HSE06-D3(BJ)//r²SCAN+rVV10 predicts that the reaction iPrOH → OiPr* + H* (by O-H scission, opening one of the surface's Si-O bonds; iPrOH = isopropanol) on amorphous SiO2 with 4.1 OH per nm² (1.45 nm² cell) (remark: r2SCAN+rVV10 missed its lab check on barriers; a higher saddle may lie on the way; a lower path may exist; one patch of a glass that a learned potential made; the slab has a lower form) has an activation barrier from the adsorbed state of 1.50 eV and a TS energy relative to separated reactants of 0.39 eV.
HSE06-D3(BJ)//r²SCAN+rVV10 predicts that the reaction O-H* + Hf(NEtMe)4 → O-Hf(NEtMe)3* + HNEtMe (Hf(NEtMe)4 = tetrakis(ethylmethylamido)hafnium) at a full inhibitor layer of acetylacetone (enol) (bound by Hacac + OH* → C5H7O2* + H2O; 3.3 per nm²), less one molecule per cell, on amorphous HfO2 film surface with an areal OH density of 6.7/nm² (1.19 nm² cell) (remark: not checked against measurements; crowded by its periodic images; one patch of a glass that a learned potential made) has an activation barrier from the adsorbed state of 1.72 eV.
rev-vdW-DF2//r²SCAN+rVV10 predicts that the reaction SiH2CH3* + H* → SiH2* + CH4(g) (elimination from an adsorbed fragment; the group's CH3 leaves with the other site's H) at two bonded surface atoms (Si-SiH2CH3 and Si-H) on (110)-oriented Si with an otherwise H-saturated surface (1.25 nm² cell) (remark: not checked against measurements) has an activation energy of 2.68 eV.
HSE06-D3(BJ)//r²SCAN+rVV10 gives the reaction SiCl3* → SiCl2* + Cl* (decomposition of an adsorbed fragment; the group's Cl moves to a surface Si atom that is two bonds from its site, and its Si atom bonds to a surface Ge atom that is two bonds from its site) at the two atoms of one dimer (Si-SiCl3 and Si-Cl) on otherwise clean Si0.5Ge0.5(001)-2×1, strained to the lattice of Si (−2.0%) (2.36 nm² cell) (remark: r2SCAN+rVV10 missed its lab check on barriers; a state with two lone dangling bonds may have a lower, spin-polarized form; one random arrangement of the alloy; the reference surface relaxed to a lower form) an activation energy of 0.73 eV and an activation energy for the back reaction of 0.78 eV.
ωB97M-V//r²SCAN+rVV10 predicts that the reaction NH2* + Hhfac → hfac* + NH3 (Hhfac = hexafluoroacetylacetone (enol)) on a-Si3N4 with 4.3 NH2/nm² and 4.3 NH/nm² (1.16 nm² cell) (remark: r2SCAN+rVV10 missed its lab check on barriers; a lower path may exist; its edge-sharing tetrahedra may be unusually reactive; one patch of a glass that a learned potential made; the slab has a lower form) has an activation barrier from the adsorbed state of 0.73 eV and a TS energy relative to separated reactants of -0.14 eV.
PBE0-D3(BJ) on r²SCAN+rVV10 geometries predicts that the reaction Si-F + H2 → Si-H + HF of one molecule with one Si-F bond in fluorosilicate glass (SiOF) with 7 atomic percent fluorine (model composition Si36F8O68) (at the bond with the lowest transition state found) (remark: barely checked against measurements; the glass is a bond-switching model; probably about 0.2 eV too low, to judge by coupled cluster on molecules) has a reaction barrier measured from the molecule's most stable state beside the bond of 2.62 eV.
r²SCAN+rVV10 predicts that the reaction O-AlCl2* + H2O → O-AlCl(OH)* + HCl (co-reactant's ligand exchange; following O-H* + AlCl3 → O-AlCl2* + HCl; the grafted Al is bonded to one O and two OH of the surface) on hydroxylated α-Al2O3(0001) surface (15.3 bridging OH nm⁻²) (1.37 nm² cell) (remark: this method missed its lab check on barriers; a lower path may exist; the products lie above the transition state; the saddle covers only part of the step) has an activation energy from the adsorbed state of 0.35 eV, a transition state energy with respect to the isolated reactants of -0.43 eV and an overall reaction barrier, maximum energy rise from any state to a subsequent state, including product desorption of 1.00 eV.
r²SCAN+rVV10 gives the reaction H* + H* → H2(g) (recombinative desorption) at the two atoms of one dimer (Si-H and C-H) on otherwise clean Si(001)-2×1 (2.36 nm² cell) (remark: this method missed its lab check on barriers) an activation energy of 2.78 eV and a ΔE‡_rev (adsorbed products) of 0.63 eV.